Calculations on SrMg2N2 in P63/mmc with r2SCAN+rVV10 yield a mean electron effective mass of 0.25 electron masses.
Calculations on ZnGeAsP in P2 with r²SCAN yield a mean electron effective mass of 0.19 electron masses.